Calculated properties

PBEsol run on magnesium zinc oxide (Mg3ZnO4) (space group Pm-3m), Ga_Mg, 1 out of 12 (remark: doubtful) finished: M_tot per cell = 0.316 μ_B, maximum atom-resolved spin moment = 0.029 μ_B
HSE06@PBE run on potassium zinc hydride (K3ZnH5) (space group I4/mcm), Cs_K (10-fold site), 1 out of 12 finished: theoretical widest gap in the density of states around E_F = 4.489 eV, theoretical gap between the highest occupied and lowest unoccupied levels = 4.489 eV
PBE0@PBE run on rutile MgF2 (space group P42/mnm), O_F, 1 out of 16 finished: theoretical gap between the highest occupied and lowest unoccupied levels = 5.104 eV, M_tot per cell = 1 μ_B, maximum atom-resolved spin moment = 0.513 μ_B
rev-vdW-DF2 run on In2Ga2SSe3 (space group P3m1), Vac_Ga^0 (site 2 of 2), 32-atom supercell, referenced to the pure elements (remark: doubtful: it includes the strain energy of another functional's geometry) finished: ΔE_f = 2.25 eV
PBEsol run on In2TeSe (space group P4/mmm) finished: electronic DOS in a window of about ±0.4 eV centered on the Fermi energy = 0.439 states/eV per atom
HSE03 run on magnesium cadmium indium oxide (MgCdIn4O8) (space group F-43m), Mg_In^0, supercell of 28 atoms finished: theoretical widest gap in the density of states around E_F = 2.306 eV, theoretical gap between the highest occupied and lowest unoccupied levels = 0.056 eV, M_tot per cell = 1 μ_B, maximum atom-resolved spin moment = 0.254 μ_B
PBEsol run on Co-Pt-Ni compound CoPt2Ni (space group Pmmm), Al_Ni, 12.5% Al doping finished: electronic DOS in a window of about ±0.4 eV centered on the Fermi energy = 1.205 states/eV per atom, degree of spin polarisation around E_F = -43.27 %, M_tot per cell = 24.77 μ_B, maximum atom-resolved spin moment = 1.929 μ_B
r2SCAN run on Ag-Pd-Sn compound Ag2PdSn (space group P3m1), (11-20)-oriented surface, 4.6 Å slab (remark: doubtful: it includes the strain energy of another functional's geometry) finished: surface energy σ = 0.78 J/m²
LDA (VWN) run on AuCu3-type LaBi3(111) surface, 8.7 Å slab (remark: doubtful: it includes the strain energy of another functional's geometry) finished: surface energy σ = 0.56 J/m²
SevenNet-l3i5 (machine-learned potential) run on magnesium zinc oxide (MgZnO2) (space group P3m1), Li_i^0, +1.5% biaxial (0001) strain, 36-atom supercell, elemental reference states finished: ΔE_f = 0.08 eV
r2SCAN run on W-Mo compound WMo (space group Imma), (001)-oriented surface, 13.5 Å slab finished: workfunction = 4.75 eV
PBE run on Mg3BeO4 (space group Cm) (remark: doubtful) finished: hole conductivity effective mass (directional harmonic mean) = 1.211 m0